| Compound | Symmetry | Method | Result |
|---|---|---|---|
| monoclinic rubidium bismuth double molybdate (RbBiMo2O8) | P21/c, #14 | DFT (r2SCAN) | mean Bader basin volume (Rb) 25.5 Å³; mean Bader basin volume (Bi) 16.8 Å³; mean Bader basin volume (Mo) 10.1 Å³; mean Bader basin volume (O) 15.4 Å³ |
| triclinic ZnSc2VO6 | P1, #1 | r²SCAN+U | mean Bader basin volume (Zn) 9.5 Å³; mean Bader basin volume (Sc) 8.4 Å³; mean Bader basin volume (V) 7.0 Å³; mean Bader basin volume (O) 12.7 Å³ |
| orthorhombic Ti6InSb | Amm2, #38 | DFT (r2SCAN) | mean Bader basin volume (Ti) 14.6 Å³; mean Bader basin volume (In) 26.7 Å³; mean Bader basin volume (Sb) 29.3 Å³ |
| tetragonal LaMo2Ge2C | P4/mmm, #123 | DFT (r2SCAN) | mean Bader basin volume (La) 20.8 Å³; mean Bader basin volume (Mo) 15.2 Å³; mean Bader basin volume (Ge) 19.7 Å³; mean Bader basin volume (C) 11.5 Å³ |
| orthorhombic Ni2CuGa | Pmmn, #59 | DFT (r2SCAN) | mean Bader basin volume (Ni) 11.4 Å³; mean Bader basin volume (Cu) 10.9 Å³; mean Bader basin volume (Ga) 11.5 Å³ |
| tetragonal TiRhIn5 | P4/mmm, #123 | DFT (r2SCAN) | mean Bader basin volume (Ti) 13.8 Å³; mean Bader basin volume (Rh) 20.7 Å³; mean Bader basin volume (In) 22.4 Å³ |
| C13H11CdNO7 | P-1 | r²SCAN+rVV10 | mean Bader basin volume (N) 12.0 Å³; mean Bader basin volume (H) 4.0 Å³; mean Bader basin volume (Cd) 14.6 Å³; mean Bader basin volume (C) 9.4 Å³; mean Bader basin volume (O) 16.1 Å³ |
| Ba2GeTe3 | C2/c | r²SCAN+rVV10 | mean Bader basin volume (Ba) 29.4 Å³; mean Bader basin volume (Ge) 24.6 Å³; mean Bader basin volume (Te) 49.6 Å³ |
| Mg3HfZn4 | I4/mmm | DFT (r2SCAN) | mean Bader basin volume (Mg) 6.3 Å³; mean Bader basin volume (Hf) 17.5 Å³; mean Bader basin volume (Zn) 25.5 Å³ |
| monoclinic Na2BiCrSe4 | P2/m, #10 | DFT (r2SCAN) | mean Bader basin volume (Na) 9.9 Å³; mean Bader basin volume (Bi) 22.7 Å³; mean Bader basin volume (Cr) 11.7 Å³; mean Bader basin volume (Se) 34.6 Å³ |
| Y8Pt3PTe4 | R-3m | r²SCAN+rVV10 | mean Bader basin volume (Y) 16.0 Å³; mean Bader basin volume (Pt) 35.2 Å³; mean Bader basin volume (P) 32.2 Å³; mean Bader basin volume (Te) 40.1 Å³ |
| monoclinic Li3Mg2TaO6 | C2/m, #12 | DFT (r2SCAN) | mean Bader basin volume (Li) 3.0 Å³; mean Bader basin volume (Mg) 4.4 Å³; mean Bader basin volume (Ta) 8.7 Å³; mean Bader basin volume (O) 14.3 Å³ |
| monoclinic Ti3InN | C2/m, #12 | DFT (r2SCAN) | mean Bader basin volume (Ti) 12.7 Å³; mean Bader basin volume (In) 25.2 Å³; mean Bader basin volume (N) 11.7 Å³ |
| monoclinic MgGeF4 | C2, #5 | r²SCAN+rVV10 | mean Bader basin volume (Mg) 4.5 Å³; mean Bader basin volume (Ge) 19.1 Å³; mean Bader basin volume (F) 14.6 Å³ |
| Mg3ZrAg4 | P4/mmm | DFT (r2SCAN) | mean Bader basin volume (Mg) 6.3 Å³; mean Bader basin volume (Zr) 16.8 Å³; mean Bader basin volume (Ag) 28.2 Å³ |
| orthorhombic Ti3PdPt2Zn2Al | Amm2, #38 | DFT (r2SCAN) | mean Bader basin volume (Ti) 10.3 Å³; mean Bader basin volume (Pd) 21.6 Å³; mean Bader basin volume (Pt) 23.5 Å³; mean Bader basin volume (Zn) 13.9 Å³; mean Bader basin volume (Al) 8.2 Å³ |
| monoclinic Ba4Sr4Ca3 | C2/m, #12 | DFT (r2SCAN) | mean Bader basin volume (Ba) 51.6 Å³; mean Bader basin volume (Sr) 53.1 Å³; mean Bader basin volume (Ca) 66.5 Å³ |
| tetragonal SrAgF4 | I41/a, #88 | DFT (r2SCAN) | mean Bader basin volume (Ag) 17.2 Å³; mean Bader basin volume (Sr) 16.1 Å³; mean Bader basin volume (F) 14.0 Å³ |
| tetragonal La2NiIr4As3 | P-4m2, #115 | DFT (r2SCAN) | mean Bader basin volume (La) 19.7 Å³; mean Bader basin volume (Ni) 12.1 Å³; mean Bader basin volume (Ir) 20.5 Å³; mean Bader basin volume (As) 16.1 Å³ |
| tetragonal Li6ZnO4 | P42/nmc, #137 | DFT (r2SCAN) | mean Bader basin volume (Li) 2.9 Å³; mean Bader basin volume (Zn) 11.4 Å³; mean Bader basin volume (O) 17.1 Å³ |
| monoclinic Sc8RuCu2 | C2/m, #12 | DFT (r2SCAN) | mean Bader basin volume (Sc) 14.1 Å³; mean Bader basin volume (Ru) 42.4 Å³; mean Bader basin volume (Cu) 33.8 Å³ |
| orthorhombic Ca3La3Sn4 | Amm2, #38 | DFT (r2SCAN) | mean Bader basin volume (Ca) 17.3 Å³; mean Bader basin volume (La) 32.2 Å³; mean Bader basin volume (Sn) 44.1 Å³ |
| triclinic C17H15NO4S | P-1, #2 | r²SCAN+rVV10 | mean Bader basin volume (C) 9.8 Å³; mean Bader basin volume (H) 6.0 Å³; mean Bader basin volume (O) 17.8 Å³; mean Bader basin volume (N) 15.5 Å³; mean Bader basin volume (S) 4.3 Å³ |
| orthorhombic lead pyroantimonate | Ima2, #46 | DFT (r2SCAN) | mean Bader basin volume (Pb) 20.9 Å³; mean Bader basin volume (Sb) 9.1 Å³; mean Bader basin volume (O) 13.6 Å³ |